Formula; Space group; System; Method; Result; measured
tetragonal Al4Ge3Mn4Si; I4mm, No. 107; -; r2SCAN meta-GGA; "density 5.436 g/cm³; mean distance to the nearest neighbour 2.488 Å; lattice constant a 5.428 Å; lattice constant c 11.89 Å; mean distance from Ge to its 9 nearest neighbours 2.618 Å; mean distance from Si to its 9 nearest neighbours 2.591 Å"; -
Nb3CN2; Ima2; -; r2SCAN meta-GGA; "density 7.527 g/cm³; mean distance to the nearest neighbour 2.089 Å; lattice constant a 5.856 Å; lattice constant b 9.084 Å; lattice constant c 5.288 Å; mean distance from the Nb site to its first shell of neighbours 2.162 Å"; -
monoclinic Cu2Ga2SSeTe2; C2, No. 5; -; HSE06 hybrid DFT; "density 5.482 g/cm³; mean distance to the nearest neighbour 2.415 Å; lattice constant a 12.74 Å; lattice constant b 5.835 Å; lattice constant c 5.766 Å; β of the conventional cell 116.5 °"; -
orthorhombic S3SeW2; Imm2, No. 44; -; r2SCAN meta-GGA; "density 7.883 g/cm³; mean distance to the nearest neighbour 2.430 Å; lattice constant a 6.826 Å; lattice constant b 6.868 Å; lattice constant c 9.756 Å; mean distance from the W site to its 6 nearest neighbours 2.475 Å"; -
kesterite AgCuS4SnZn; -; -; r2SCAN meta-GGA; "density 4.712 g/cm³; mean distance to the nearest neighbour 2.349 Å; lattice constant a 5.504 Å; lattice constant c 11.26 Å; mean distance from Cu to its 4 nearest neighbours 2.294 Å; mean distance from Ag to its 4 nearest neighbours 2.523 Å"; -
orthorhombic O8Si2TiZr; Imm2, No. 44; -; HSE06 hybrid DFT; "density 4.645 g/cm³; mean distance to the nearest neighbour 1.793 Å; lattice constant a 6.182 Å; lattice constant b 6.382 Å; lattice constant c 5.858 Å; mean distance from the Si site to its 6 nearest neighbours 1.825 Å"; -
TiV2Si6; C222; -; r2SCAN meta-GGA; "density 4.531 g/cm³; mean distance to the nearest neighbour 2.489 Å; lattice constant a 4.603 Å; lattice constant b 7.936 Å; lattice constant c 6.387 Å; mean distance from the V site to its 10 nearest neighbours 2.593 Å"; -
tetragonal MnPd2Pt; P4/mmm, No. 123; -; r2SCAN meta-GGA; "density 12.93 g/cm³; mean distance to the nearest neighbour 2.759 Å; lattice constant a 3.905 Å; lattice constant c 3.899 Å; mean distance from the Mn site to its 12 nearest neighbours 2.760 Å"; -
trigonal LuO6SbSn; P312, No. 149; -; r2SCAN meta-GGA; "density 7.424 g/cm³; mean distance to the nearest neighbour 2.030 Å; lattice constant a 5.273 Å; lattice constant c 4.750 Å; mean distance from the Sn site to its 6 nearest neighbours 2.064 Å"; -
AgH3NI; P21/m; -; r2SCAN meta-GGA; "density 4.252 g/cm³; mean distance to the nearest neighbour 1.502 Å; lattice constant a 4.494 Å; lattice constant b 6.176 Å; lattice constant c 7.131 Å; β of the conventional cell 96.37 °"; -
tetragonal AlCu2Rh; I4/mmm, No. 139; -; r2SCAN meta-GGA; "density 8.447 g/cm³; mean distance to the nearest neighbour 2.531 Å; lattice constant a 3.580 Å; lattice constant c 7.885 Å; mean distance from the Rh site to its 12 nearest neighbours 2.619 Å"; -
tetragonal InSbSe2; P4/mmm, No. 123; -; r2SCAN meta-GGA; "density 6.294 g/cm³; mean distance to the nearest neighbour 2.933 Å; lattice constant a 4.212 Å; lattice constant c 5.866 Å; mean distance from the Se site to its 6 nearest neighbours 2.963 Å"; -
trigonal Ta2Ti4W3; P-3m1, No. 164; -; r2SCAN meta-GGA; "density 12.32 g/cm³; mean distance to the nearest neighbour 2.665 Å; lattice constant a 4.598 Å; lattice constant c 8.134 Å; mean distance from the Ti site to its 8 nearest neighbours 2.792 Å"; -
L12 GeMn3; -; -2% biaxial strain in the (001) plane; r2SCAN meta-GGA; "density 7.455 g/cm³; mean distance to the nearest neighbour 2.622 Å; shortest distance from Ge to its first shell of neighbours 2.622 Å; longest distance from Ge to its first shell of neighbours 2.672 Å; strain normal to the (001) plane 1.739 %"; -
orthorhombic Au2BaSnTe4; I222, No. 23; -; r2SCAN meta-GGA; "density 6.760 g/cm³; mean distance to the nearest neighbour 2.763 Å; lattice constant a 7.384 Å; lattice constant b 8.647 Å; lattice constant c 8.928 Å; mean distance from the Sn site to its 4 nearest neighbours 2.786 Å"; -
orthorhombic NbTi; Imma, No. 74; -; r2SCAN meta-GGA; "density 6.660 g/cm³; mean distance to the nearest neighbour 2.709 Å; lattice constant a 3.302 Å; lattice constant b 4.782 Å; lattice constant c 8.891 Å; mean distance from the Nb site to its 2 nearest neighbours 2.640 Å"; -
tetragonal F3KRb2; I4/mmm, No. 139; -; HSE06 hybrid DFT; "density 2.479 g/cm³; mean distance to the nearest neighbour 2.796 Å; lattice constant a 4.902 Å; lattice constant c 14.89 Å; mean distance from the Rb site to its 5 nearest neighbours 2.662 Å"; -
cubic F6K2S; Fm-3m, No. 225; -; HSE06 hybrid DFT; "density 2.583 g/cm³; mean distance to the nearest neighbour 2.088 Å; lattice constant a 8.324 Å; mean distance from the F site to its first shell of neighbours 1.841 Å"; -
cubic MoAs2 (molybdenum diarsenide); Pa-3, No. 205; -; r2SCAN meta-GGA; "density 6.601 g/cm³; mean distance to the nearest neighbour 2.510 Å; lattice constant a 6.277 Å; shortest distance from Mo to another atom 2.629 Å"; -
monoclinic Cl3Te; Cm, No. 8; -; HSE06+D3; "density 2.997 g/cm³; mean distance to the nearest neighbour 2.449 Å; lattice constant a 6.628 Å; lattice constant b 11.81 Å; lattice constant c 7.013 Å; β of the conventional cell 109.2 °"; -
tetragonal LiNaRb2Te2; P-4m2, No. 115; -; DFT (PBEsol); "density 3.709 g/cm³; mean distance to the nearest neighbour 3.234 Å; lattice constant a 5.025 Å; lattice constant c 8.086 Å; mean distance from the Te site to its 4 nearest neighbours 3.006 Å"; -
rhombohedral IrNTi2; R-3m, No. 166; -; r2SCAN meta-GGA; "density 10.17 g/cm³; mean distance to the nearest neighbour 2.232 Å; lattice constant a 2.922 Å; lattice constant c 20.01 Å; mean distance from the Ir site to its 12 nearest neighbours 2.822 Å"; -
rhombohedral Ba2I6NaTl; R3, No. 146; -; r2SCAN meta-GGA; "density 4.263 g/cm³; mean distance to the nearest neighbour 3.319 Å; lattice constant a 8.610 Å; lattice constant c 23.00 Å; mean distance from the Na site to its 6 nearest neighbours 3.270 Å"; -
cubic Ba2AlNbO6 (barium aluminum niobate); Fm-3m, No. 225; -; r2SCAN meta-GGA; "density 6.422 g/cm³; mean distance to the nearest neighbour 2.147 Å; lattice constant a 7.976 Å; mean distance from the Al site to its 6 nearest neighbours 1.975 Å"; -
orthorhombic Mg2O3Zn; Immm, No. 71; -; HSE06 hybrid DFT; "density 4.248 g/cm³; mean distance to the nearest neighbour 1.921 Å; lattice constant a 2.925 Å; lattice constant b 3.529 Å; lattice constant c 12.27 Å; mean distance from the Mg site to its 7 nearest neighbours 2.311 Å"; -
tetragonal CuIn3S2Sb2; P-4m2, No. 115; -; r2SCAN meta-GGA; "density 5.368 g/cm³; mean distance to the nearest neighbour 2.587 Å; lattice constant a 4.380 Å; lattice constant c 11.54 Å; mean distance from the Sb site to its 4 nearest neighbours 2.785 Å"; -
orthorhombic CuMoPtTa; Pmmm, No. 47; -; DFT (PBEsol); "density 15.08 g/cm³; mean distance to the nearest neighbour 2.713 Å; lattice constant a 3.754 Å; lattice constant b 3.919 Å; lattice constant c 4.009 Å; mean distance from the Cu site to its 12 nearest neighbours 2.754 Å"; -
monoclinic Hf3N4 (trihafnium tetranitride); C2/m, No. 12; -; r2SCAN meta-GGA; "density 10.79 g/cm³; mean distance to the nearest neighbour 2.143 Å; lattice constant a 10.54 Å; lattice constant b 3.192 Å; lattice constant c 5.615 Å; β of the conventional cell 105.5 °"; Hf3N4 (cubic (c-Hf3N4), I-43d): density = 13.06 g/cm³
rhombohedral Sn2Se3 (tin sesquiselenide); R-3m, No. 166; -; r2SCAN+rVV10; "density 6.055 g/cm³; mean distance to the nearest neighbour 2.778 Å; lattice constant a 3.997 Å; lattice constant c 28.20 Å; mean distance from the Sn site to its 6 nearest neighbours 2.833 Å"; -
monoclinic AsB3Bi3Ga; Cm, No. 8; -; r2SCAN meta-GGA; "density 7.911 g/cm³; mean distance to the nearest neighbour 2.254 Å; lattice constant a 7.863 Å; lattice constant b 7.820 Å; lattice constant c 6.695 Å; β of the conventional cell 124.9 °"; -
monoclinic Ba2O2Sb2Te3; C2/m, No. 12; -; r2SCAN meta-GGA; "density 5.724 g/cm³; mean distance to the nearest neighbour 2.494 Å; lattice constant a 14.53 Å; lattice constant b 4.357 Å; lattice constant c 10.14 Å; β of the conventional cell 122.5 °"; -
orthorhombic As4Ti3; Pnma, No. 62; -; r2SCAN meta-GGA; "density 5.704 g/cm³; mean distance to the nearest neighbour 2.541 Å; lattice constant a 11.71 Å; lattice constant b 3.654 Å; lattice constant c 12.06 Å; mean distance from the As site to its first shell of neighbours 2.580 Å"; -